With rev-vdW-DF2//r2SCAN+rVV10, we obtain for the etch step *ReO + *O → ReO2(g) (the Re is an adatom, and takes O from the terrace) on Re(0001) with a terrace O coverage of 3.8 nm⁻² (1.05 nm² cell) (remark: not checked against measurements) an activation barrier of 0.57 eV and a reverse barrier (from the adsorbed products) of 0.39 eV.

With r²SCAN, we obtain for an O atom (neighbours Ga at 1.87 Å (which has 5 O), In at 2.10 Å (5 O), In at 2.12 Å (4 O); 2.5 Å from the defect) at an O vacancy holding two H (charge 0; as two H on metals; the missing O was bonded to 3 In and 1 Zn; nearest metals Zn at 1.9 Å, In at 2.2 Å, In at 2.2 Å, In at 2.3 Å and Ga at 3.1 Å) in amorphous phase of InGaZnO4 (3 K/ps quench) (remark: not checked against measurements; a learned potential made the glass; with the core hole its sign may differ) an initial-state O 1s binding-energy shift (relative to its element's mean in the defect-free film) of -0.04 eV and an initial-state O 1s binding-energy shift (relative to the same atom without the defect) of 0.57 eV.

Calculations on grain-boundary N in bcc W, S3 (111)[1-10] symmetric tilt boundary (most stable interstitial site, one solute atom per 0.70 nm²) with r²SCAN (remark: this method missed its lab check) yield a segregation energy from an interstitial site in bulk W (negative if bound) of -3.28 eV.

With r2SCAN+rVV10, we obtain for monoclinic (P21/c) HfO2 with Al on 3.12% of the cation sites, Gd on 3.12% of the cation sites and compensating vacancies on 1.56% of the O sites (stress-free, one quasi-random Hf30AlGdO63 cell) a mean Born effective charge of Al of 3.32 e, a mean Born effective charge of Hf of 5.10 e, a mean Born effective charge of Gd of 3.95 e and a mean Born effective charge of O of -2.55 e.

Calculations on the reaction O-Hf(C5H5)(NMe2)(OH)* + H2O → O-Hf(C5H5)(OH)2* + HNMe2 (co-reactant's ligand exchange; following O-H* + HfCp(NMe2)3 → O-Hf(C5H5)(NMe2)2* + HNMe2 and then O-Hf(C5H5)(NMe2)2* + H2O → O-Hf(C5H5)(NMe2)(OH)* + HNMe2; the grafted Hf is bonded to one O of the surface) on α-cristobalite SiO2(101) with 4.9 single silanols per nm² (1.63 nm² cell) with HSE06-D3(BJ)//r2SCAN+rVV10 (remark: not checked against measurements) yield an adsorption energy before reaction (negative if bound) of -0.71 eV, a reaction energy (from the separated reactants to the separated products) of -0.54 eV, a reaction energy (from the separated reactants to the adsorbed products, before desorption) of -1.28 eV and a desorption energy of the gaseous product of 0.74 eV.

Calculations on the reaction Ti(N(CH3)2)2Cl* + AlH3Cl* → TiH(N(CH3)2)2Cl* + AlH2Cl* on Al-terminated Al3Ti(110) with harmonic transition-state theory on r2SCAN+rVV10//rev-vdW-DF2 (remark: the same calculation in rev-vdW-DF2 missed its lab check on barriers) yield a log10 of the forward rate constant in s⁻¹ (200 °C, per site at unit coverages) of 7.7, a log10 of the forward rate constant in s⁻¹ (300 °C, per site at unit coverages) of 8.6, a log10 of the forward rate constant in s⁻¹ (400 °C, per site at unit coverages) of 9.2 and a log10 of the backward rate constant in s⁻¹ (300 °C, per site at unit coverages) of 6.7.

With DD-r2SCAN, we obtain for a germanium vacancy in zinc blende GeSi (space group F-43m, #216) (an ordered alloy, net spin 0 μB at charge 0 and 1 μB at charge -1) (remark: the same atoms are lower as another defect; the spin is unsure; such barriers missed their lab check, and real ones can be far lower) a Marcus capture barrier (electron capture at charge 0) of 0.35 eV and a Marcus capture barrier (hole capture at charge -1) of 0.18 eV.

With r2SCAN ΔSCF on r2SCAN+rVV10 geometries, we obtain for a surface Ni atom (bonded to 4 Si, and to Se of the adsorbate; 0.1 Å above the adsorbate-free surface's top heavy atom) beside reacted H2Se (split into Se (on Ni and Si) and 2 × H (on Si)) on bare (010) surface of NiSi (space group Pnma, b < a and b < c) (coverage 0.89 per nm²) (remark: its lab check passed, but had no case like this; the thin slab distorts; the surface is metastable, as it has a lower form; its calibration, in a metal, may not carry over; other products may be lower) a core-level Ni 2p3/2 binding energy (from the Fermi level, calibrated to one measured line) of 853.00 eV.

Calculations on an O atom (bonded to 2 Ga and 1 Zn at 1.86 to 1.96 Å) in a-InGaZnO (In:Ga:Zn = 1:4:1) (defect-free, quenched sample 1) with HSE06 on r2SCAN geometries (remark: such values missed their lab check; a learned potential made the glass) yield a quadrupole coupling C_Q of ¹⁷O of 6.36 MHz.

Calculations on the dication [In(H2PO2)(H2O)5]²⁺ in water (octahedral, singlet, ligand bound by 1 O; ligand, in any protonation state: hypophosphite) with ωB97M-V/SMD//B3LYP-D4 with no outer waters yield a HOMO energy of -10.775 eV, a LUMO energy (may be a diffuse state) of -0.043 eV, a continuum solvation energy of -1009.6 kJ/mol and a dipole moment (about the center of mass) of 17.11 D.

Calculations on HfCl4 on clean Ag(111) (coverage 0.87 per nm², intact) with r2SCAN+rVV10 yield a deformation energy of the surface of 0.05 eV, a deformation energy of the adsorbate of 1.85 eV, an interaction energy of the deformed adsorbate and surface of -2.64 eV, a nonlocal dispersion term of the adsorption energy of -0.63 eV, a zero-point energy change on adsorption of 0.00 eV and a highest harmonic wavenumber of the adsorbate of 366 cm-1.

With PBEsol ΔSCF on r2SCAN+rVV10 geometries, we obtain for a surface Ti atom (bonded to H and 7 Si, and to Si of the adsorbate; 0.1 Å above the adsorbate-free surface's top heavy atom) beside intact adsorbed SiH4 on bare C54-TiSi2(001) (coverage 0.64 per nm²) (remark: its lab check passed, but had no case like this; the thin slab distorts; the surface is metastable, as it has a lower form) a core-level Ti 2p3/2 binding-energy shift (relative to the substrate's own line) of 0.47 eV.